{"formula": "Sr4Sb2O", "sg": "No. 107", "xc": "r²SCAN", "static k value": 24}